First-principles data

MACE-MPA-0 (machine-learned potential) gives samarium hafnium silicide (SmHfSi) (space group I4/mmm) an E<sub>f</sub> of -0.6 eV per atom.